Computed values

r2SCAN+rVV10 predicts that Sr8As5Te (I-4) has a resistivity times mean free path along worst axis of 54.8 ×10⁻¹⁶ Ω m².